Calculated properties

Compound  Space group  Case  Method  Result
PbCdTe2  P3m1  at 1.5 GPa  DFT-PBE  hole effective mass mh* harmonically averaged over directions 0.384 m₀
trigonal Al3Ga3As5Sb  #156  -  DFT-PBE  cell parameter a 4.119 Å; unit cell dimension c 20.20 Å; density 4.400 g/cm3; ⟨dNN⟩ 2.500 Å